DFT results

| crystal | symmetry | system | functional | remark | surface energy per unit area [J/m²] |
|---|---|---|---|---|---|
| In2PAs | Pmn21 | (100) surface, 8.5 Å film | DFT-PBEsol | - | 0.62 |
| FeRhAl₂ | P4/mmm, no. 123 | (110) facet, 6.2 Å film | DFT-r2SCAN | - | 1.87 |
| SrTaIr | P4/nmm, no. 129 | (100) facet, 6.8 Å film | DFT-r2SCAN | - | 1.49 |
| MgCu₅ | C2/m, no. 12 | (100) facet, 3.9 Å film | DFT-HSE06 | doubtful: it includes the strain energy of another functional's geometry | 1.51 |
| VMnCoSi | F4̄3m, no. 216 | (110) facet, 7.9 Å film | vdW-DF | doubtful: it includes the strain energy of another functional's geometry | 2.04 |
| Pt₂PdNi₆ | P4₂/mnm, no. 136 | (100) facet, 11.5 Å film | optPBE-vdW | doubtful: it includes the strain energy of another functional's geometry | 2.23 |
| α-TeO₂ | - | (100) facet, 7.3 Å film | DFT-HSE06 | - | 0.36 |
| Pb4SnSSe4 | C2/m | (010) surface, 6.4 Å film | optB88-vdW | doubtful: it includes the strain energy of another functional's geometry | 0.70 |
| PbAl₂ZrO₆ | P3̄m1, no. 164 | (112̄0) facet, 6.9 Å film | DFT-HSE06 | - | 0.40 |
| Co2AgCu | I4/mmm | (100) surface, 5.3 Å film | EAM (force field) | - | 1.48 |
| IrCo₅Al₆ | Cmmm, no. 65 | (010) facet, 6.1 Å film | PET-OMat-S (machine-learned potential) | - | 2.13 |
| Ca₂ScO₃ | Immm, no. 71 | (001) facet, 4.9 Å film | DFT-HSE06 | doubtful: it includes the strain energy of another functional's geometry | 0.74 |
| Nb₄W₃ | Cm, no. 8 | (010) facet, 4.8 Å film | DFT-r2SCAN | - | 3.19 |
| ScMnGe | P4/nmm, no. 129 | (001) facet, 13.4 Å film | BEEF-vdW | doubtful: it includes the strain energy of another functional's geometry | 0.98 |
| In₅P₂As₂Sb | Cm, no. 8 | (010) facet, 4.3 Å film | DFT-r2SCAN | - | 0.47 |
| TiRh₈ | I4/mmm, no. 139 | (110) facet, 11.4 Å film | r2SCAN+SOC | doubtful: it includes the strain energy of another functional's geometry | 2.41 |
| IrPd3 | I4/mmm | (100) surface, 7.8 Å film | r2SCAN+SOC | doubtful: it includes the strain energy of another functional's geometry | 1.98 |
| Ca₆IrAg₅ | Cmmm, no. 65 | (100) facet, 7.6 Å film | HSEsol | doubtful: it includes the strain energy of another functional's geometry | 0.67 |
| CaMgAuAl | C2/m, no. 12 | (001) facet, 22.7 Å film | PBEsol+D3(BJ) | doubtful: it includes the strain energy of another functional's geometry | 1.36 |
| BaInAlTe₄ | P4/nbm, no. 125 | (101) facet, 8.1 Å film | DFT-HSE06 | - | 0.41 |
| La₄AuBr₅ | C2/m, no. 12 | (010) facet, 8.1 Å film | r2SCAN+SOC | doubtful: it includes the strain energy of another functional's geometry | 0.58 |
| MgCd₃S₂Se₂ | R3m, no. 160 | (112̄0) facet, 6.3 Å film | HSE03 | doubtful: it includes the strain energy of another functional's geometry | 0.41 |
| RhAsS | P2₁3, no. 198 | (110) facet, 8.1 Å film | r2SCAN+D3(BJ)-ATM | - | 1.87 |
| NaLiBe₂As₂ | P3̄m1, no. 164 | (112̄0) facet, 3.8 Å film | PET-OMAD-S+D3(BJ) (machine-learned potential) | - | 0.84 |
| Pb2Cd2SnSe5 | R-3m | (11-20) surface, 4.2 Å film | DFT-PBEsol | - | 0.23 |
| L21 VNi₂Ga | - | (110) facet, 4.0 Å film | DFT-r2SCAN | - | 1.91 |
| Sr2ZnSb2 | Cmc21 | (100) surface, 9.2 Å film | DFT-HSE06 | - | 0.71 |
| KRhTe₂ | R3m, no. 160 | (112̄0) facet, 4.1 Å film | DFT-PBEsol | - | 0.52 |
| TaNb₂Mo₂Si₁₀ | Fmmm, no. 69 | (010) facet, 8.0 Å film | optB88-vdW | doubtful: it includes the strain energy of another functional's geometry | 1.94 |
| CsRbZn₂P₂ | P3̄m1, no. 164 | (112̄0) facet, 10.2 Å film | DFT-HSE06 | - | 0.36 |
| Cs₂GeI₄ | I4/mmm, no. 139 | (100) facet, 11.6 Å film | DFT (LDA) | doubtful: it includes the strain energy of another functional's geometry | 0.20 |
| Ti₂Co₃Ga | P3̄m1, no. 164 | (101̄0) facet, 3.5 Å film | MACE-MPA-0 (machine-learned potential) | - | 2.11 |